{"formula": "corundum (Al₂O₃)", "case": "interstitial copper atom, at the lowest point of the migration energy curve", "xc": "r2SCAN", "remark": "not checked against measurements", "ΔV_rel (q = +2, E_F = E_V) [Å³]": 12.2, "relaxation volume of the defect with charge +2, electron chemical potential at the CBM [Å³]": 28.1}
{"formula": "InGaZnO4", "sg": "P2/m", "case": "vanadium (V, which isn't a vacancy) on Ga's site, with its cations ordered, in its lowest form at each charge", "xc": "HSE06", "remark": "not checked against measurements", "defect relaxation volume for q = 0 [Å³]": 1.7}
{"formula": "4H-SiC", "sg": "No. 186", "case": "interstitial tantalum atom, at the lowest point of the migration energy curve", "xc": "HSE06", "remark": "a rival form or path lies close; not checked against measurements", "defect relaxation volume for q = 0 [Å³]": 18.7}
{"formula": "tetragonal Os₂Al₃ intermetallic", "sg": "No. 139", "case": "antisite osmium on the aluminum sublattice, Wyckoff multiplicity 4, site symmetry 4mm", "xc": "r2SCAN", "relaxation volume in a 125-site supercell [Å³]": 2.8, "Bader net charge of the osmium atom in the antisite defect [e]": -0.69, "μ(Os) of the antisite atom [μ_B]": 0.68}
{"formula": "NiSi", "sg": "Pnma", "case": "Rh on Ni's site", "xc": "r2SCAN", "relaxation volume in a 192-site supercell [Å³]": 4.6, "shortest defect–Si distance [angstrom]": 2.32, "Bader charge of the Rh defect atom [e]": -1.19}
{"formula": "β-Ga₂O₃", "sg": "No. 12", "case": "complex formed by an interstitial lithium atom and a lithium dopant on a gallium site, most stable configuration of each charge state", "xc": "DD-r²SCAN", "remark": "not checked against measurements", "ΔV_rel (q = -1, E_F = E_V) [Å³]": 6.8, "relaxation volume of the defect with charge -1, electron chemical potential at the CBM [Å³]": -0.4, "sensitivity of the defect formation energy to biaxial tensile strain in the (001) plane, charge state -1, electron chemical potential at the VBM [meV/%]": -187, "strain derivative of the defect formation energy under uniaxial tension along [100], charge state -1, Fermi level at the VBM [meV/%]": -104}
{"formula": "monoclinic HfO2", "sg": "P21/c", "case": "interstitial Pd, in the lowest form on its migration path", "xc": "HSE06", "remark": "not checked against measurements", "defect relaxation volume for q = 0 [Å³]": 9.1}
{"formula": "diamond-cubic Ge", "case": "interstitial chromium atom, most stable configuration of each charge state", "xc": "DD-r²SCAN", "ΔV_rel (q = +1, E_F = E_V) [Å³]": 13.5, "relaxation volume of the defect with charge +1, electron chemical potential at the CBM [Å³]": 21.3, "sensitivity of the defect formation energy to biaxial tensile strain in the (001) plane, charge state +1, electron chemical potential at the VBM [meV/%]": -81, "strain derivative of the defect formation energy under uniaxial tension along [110], charge state +1, Fermi level at the VBM [meV/%]": -40}
{"formula": "cubic NiAl intermetallic", "sg": "No. 221", "case": "off-center F on the Al site", "xc": "r2SCAN", "relaxation volume in a 216-site supercell [Å³]": 3.5, "shortest defect–Al distance [angstrom]": 1.79, "F defect-atom offset from the site center, Δr [angstrom]": 1.12, "Bader charge of the F defect atom [e]": -0.90}
{"formula": "cubic Y₂O₃", "case": "complex formed by an interstitial hydrogen atom and a fluorine dopant on an oxygen site, most stable configuration of each charge state", "xc": "DD-r²SCAN", "remark": "not checked against measurements", "defect relaxation volume for q = 0 [Å³]": 3.8, "min. slope of formation energy vs. (001) biaxial tensile strain across orientational variants of the defect, charge 0 [meV/%]": -42, "(dE_f/dε_∥)_max over orientations, (001) biaxial strain, tension positive, q = 0 [meV/%]": -29, "minimum ∂E_form/∂ε over orientations, uniaxial tension along [110] with lateral relaxation, charge state 0 [meV/%]": -26, "strain derivative of the defect formation energy for uniaxial stress along [110] (tensile strain positive), charge state 0, maximum over defect orientations [meV/%]": -6}
{"formula": "wurtzite AlN", "sg": "P63mc", "case": "Ca on Al's site, in its lowest form at each charge", "xc": "HSE06", "remark": "not checked against measurements", "ΔV_rel (q = -1, E_F = E_V) [Å³]": 12.7, "relaxation volume of the defect with charge -1, electron chemical potential at the CBM [Å³]": 5.7, "sensitivity of the defect formation energy to biaxial tensile strain in the (001) plane, charge state -1, electron chemical potential at the VBM [meV/%]": -396, "strain derivative of the defect formation energy under uniaxial tension along [100], charge state -1, Fermi level at the VBM [meV/%]": -141}
{"formula": "cubic W", "sg": "No. 229", "case": "chromium substitutional", "xc": "RPBE", "remark": "the same calculation in PBEsol missed its lab check", "relaxation volume ΔV_rel [Å³]": -3.7, "formation energy sensitivity to equibiaxial tensile strain in the (110) plane, ∂E_form/∂ε [meV/%]": 81, "∂E_form/∂ε for [100] uniaxial loading with free lateral relaxation, tensile strain positive [meV/%]": 31}
{"formula": "diamond cubic Si", "sg": "No. 227", "case": "complex formed by a silicon interstitial and a boron substitutional, most stable configuration of each charge state", "xc": "HSE06", "ΔV_rel (q = +1, E_F = E_V) [Å³]": -3.2, "relaxation volume of the defect with charge +1, electron chemical potential at the CBM [Å³]": -6.1, "sensitivity of the defect formation energy to biaxial tensile strain in the (001) plane, charge state +1, electron chemical potential at the VBM [meV/%]": 25, "minimum ∂E_form/∂ε over orientations, uniaxial tension along [110] with lateral relaxation, charge state +1, Fermi level at E_v [meV/%]": 2, "upper limit over orientations of the formation energy vs. tensile strain slope, uniaxial stress along [110], charge +1, Fermi energy at the valence band edge [meV/%]": 21}
{"formula": "bixbyite In₂O₃", "sg": "No. 206", "case": "complex formed by a nitrogen dopant on an oxygen site and a nitrogen dopant on an oxygen site, most stable configuration of each charge state", "xc": "DD-r²SCAN", "remark": "not checked against measurements", "ΔV_rel (q = +1, E_F = E_V) [Å³]": 3.8, "relaxation volume of the defect with charge +1, electron chemical potential at the CBM [Å³]": 9.5}
{"formula": "cubic Pt", "sg": "No. 225", "case": "Cl–vacancy complex, chlorine with 9 Pt in its first coordination shell", "xc": "r2SCAN", "remark": "run without spin, though r2SCAN would give the crystal moments; rough, from a coarse k-mesh", "relaxation volume ΔV_rel [Å³]": 5.5}
{"formula": "zinc-blende ZnS", "sg": "F-43m", "case": "vacancy of S next to interstitial H, in its lowest form at each charge", "xc": "HSE06", "remark": "the pair may not be bound; not checked against measurements", "ΔV_rel (q = +3, E_F = E_V) [Å³]": 38.0, "relaxation volume of the defect with charge +3, electron chemical potential at the CBM [Å³]": 68.3, "(dE_f/dε_∥)_min over orientations, (001) biaxial strain, tension positive, q = +3, E_F = E_VBM [meV/%]": -154, "largest (most positive) strain derivative of the formation energy among defect orientations, (001) biaxial tension, charge state +3, Fermi level at the valence band maximum [meV/%]": -131, "minimum ∂E_form/∂ε over orientations, uniaxial tension along [110] with lateral relaxation, charge state +3, Fermi level at E_v [meV/%]": -84, "upper limit over orientations of the formation energy vs. tensile strain slope, uniaxial stress along [110], charge +3, Fermi energy at the valence band edge [meV/%]": -61}
{"formula": "β-Si₃N₄", "case": "chromium dopant on a silicon site, most stable configuration of each charge state", "xc": "HSE06", "remark": "not checked against measurements", "ΔV_rel (q = -1, E_F = E_V) [Å³]": 7.6, "relaxation volume of the defect with charge -1, electron chemical potential at the CBM [Å³]": 5.4}
{"formula": "MgO", "sg": "Fm-3m", "case": "interstitial Ag, in the lowest form on its migration path", "xc": "r2SCAN", "remark": "a rival form or path lies close; not checked against measurements", "ΔV_rel (q = +1, E_F = E_V) [Å³]": 32.1, "relaxation volume of the defect with charge +1, electron chemical potential at the CBM [Å³]": 41.9}
{"formula": "zinc-blende SiGe", "sg": "F-43m", "case": "Ta on Si's site, an ordered alloy, in its lowest form at each charge", "xc": "HSE06", "remark": "not checked against measurements", "ΔV_rel (q = +1, E_F = E_V) [Å³]": -3.2, "relaxation volume of the defect with charge +1, electron chemical potential at the CBM [Å³]": -6.0, "(dE_f/dε_∥)_min over orientations, (001) biaxial strain, tension positive, q = +1, E_F = E_VBM [meV/%]": -24, "largest (most positive) strain derivative of the formation energy among defect orientations, (001) biaxial tension, charge state +1, Fermi level at the valence band maximum [meV/%]": 114, "minimum ∂E_form/∂ε over orientations, uniaxial tension along [110] with lateral relaxation, charge state +1, Fermi level at E_v [meV/%]": -65, "upper limit over orientations of the formation energy vs. tensile strain slope, uniaxial stress along [110], charge +1, Fermi energy at the valence band edge [meV/%]": 93}
{"formula": "trigonal Ni₂Al₃ intermetallic", "sg": "No. 164", "case": "interstitial copper atom", "xc": "r2SCAN", "relaxation volume in a 180-site supercell [Å³]": 4.2, "shortest defect–Al distance [angstrom]": 2.51, "Bader charge of the Cu defect atom [e]": -1.04}
{"formula": "fcc Ir", "sg": "No. 225", "case": "vacancy, at the lowest point of the migration energy curve", "xc": "RPBE", "remark": "the same calculation in PBEsol missed its lab check", "relaxation volume ΔV_rel [Å³]": -5.5}
{"formula": "rutile GeO₂", "case": "complex formed by a vacant germanium site and an arsenic dopant on a germanium site, most stable configuration of each charge state", "xc": "HSE06", "remark": "not checked against measurements", "ΔV_rel (q = -3, E_F = E_V) [Å³]": 6.5, "relaxation volume of the defect with charge -3, electron chemical potential at the CBM [Å³]": -18.9, "sensitivity of the defect formation energy to biaxial tensile strain in the (001) plane, charge state -3, electron chemical potential at the VBM [meV/%]": -192, "strain derivative of the defect formation energy under uniaxial tension along [100], charge state -3, Fermi level at the VBM [meV/%]": -53}
{"formula": "cubic Sc2O3", "sg": "Ia-3", "case": "F on O's site next to a vacancy of O, in its lowest form at each charge", "xc": "r2SCAN", "remark": "not checked against measurements", "ΔV_rel (q = +1, E_F = E_V) [Å³]": 1.3, "relaxation volume of the defect with charge +1, electron chemical potential at the CBM [Å³]": 2.6, "(dE_f/dε_∥)_min over orientations, (001) biaxial strain, tension positive, q = +1, E_F = E_VBM [meV/%]": -28, "largest (most positive) strain derivative of the formation energy among defect orientations, (001) biaxial tension, charge state +1, Fermi level at the valence band maximum [meV/%]": 3, "minimum ∂E_form/∂ε over orientations, uniaxial tension along [110] with lateral relaxation, charge state +1, Fermi level at E_v [meV/%]": -21, "upper limit over orientations of the formation energy vs. tensile strain slope, uniaxial stress along [110], charge +1, Fermi energy at the valence band edge [meV/%]": 5}
{"formula": "alpha-quartz SiO₂", "case": "interstitial iron atom, most stable configuration of each charge state", "xc": "r2SCAN", "remark": "not checked against measurements", "ΔV_rel (q = +2, E_F = E_V) [Å³]": 5.0, "relaxation volume of the defect with charge +2, electron chemical potential at the CBM [Å³]": 34.8}
{"formula": "cubic TiN (titanium nitride)", "sg": "No. 225", "case": "N vacancy at the cation-centered (111) coherent twin boundary", "xc": "r2SCAN", "relaxation volume far from the fault [Å³]": -0.4}
{"formula": "cubic NiSi₂ (nickel silicide)", "sg": "No. 225", "case": "aluminum dopant on a silicon site", "xc": "r2SCAN", "remark": "the real crystal may never be dilute in its defects", "relaxation volume in a 192-site supercell [Å³]": 0.2, "shortest defect–Ni distance [angstrom]": 2.39, "Bader charge of the Al defect atom [e]": 2.20}
{"formula": "fcc Rh", "case": "iridium substitutional", "xc": "PBEsol", "remark": "this method missed its lab check", "relaxation volume ΔV_rel [Å³]": 0.5, "formation energy sensitivity to equibiaxial tensile strain in the (111) plane, ∂E_form/∂ε [meV/%]": -14, "∂E_form/∂ε for [100] uniaxial loading with free lateral relaxation, tensile strain positive [meV/%]": -4}
{"formula": "cubic OsAl intermetallic", "sg": "No. 221", "case": "interstitial chlorine atom, energetically preferred site, Cl with 2 Al and 4 Os neighbors", "xc": "r2SCAN", "remark": "rough, from a coarse k-mesh", "relaxation volume ΔV_rel [Å³]": 20.2}
{"formula": "cubic CoSi₂ (cobalt silicide)", "sg": "No. 225", "case": "interstitial germanium atom", "xc": "r2SCAN", "relaxation volume in a 192-site supercell [Å³]": 12.4, "shortest defect–Co distance [angstrom]": 2.42, "Bader charge of the Ge defect atom [e]": 0.20}
{"formula": "wurtzite GaN", "sg": "No. 186", "case": "phosphorus dopant on a nitrogen site, most stable configuration of each charge state", "xc": "r2SCAN", "remark": "not checked against measurements", "defect relaxation volume for q = 0 [Å³]": 14.5, "rate of change of formation energy with (001) in-plane biaxial tensile strain at charge 0 [meV/%]": -261, "strain derivative of the defect formation energy under uniaxial tension along [100], charge state 0 [meV/%]": -88}
{"formula": "c-BN", "case": "carbon dopant on a nitrogen site, most stable configuration of each charge state", "xc": "r2SCAN", "remark": "not checked against measurements", "ΔV_rel (q = +1, E_F = E_V) [Å³]": 2.9, "relaxation volume of the defect with charge +1, electron chemical potential at the CBM [Å³]": 3.4, "sensitivity of the defect formation energy to biaxial tensile strain in the (001) plane, charge state +1, electron chemical potential at the VBM [meV/%]": -110, "strain derivative of the defect formation energy under uniaxial tension along [110], charge state +1, Fermi level at the VBM [meV/%]": -55}
{"formula": "cubic CoSi (cobalt silicide)", "sg": "No. 198", "case": "one F atom captured by the Co monovacancy, fluorine with 1 Si in its first coordination shell", "xc": "r2SCAN", "remark": "rough, from a coarse k-mesh", "relaxation volume ΔV_rel [Å³]": 4.1}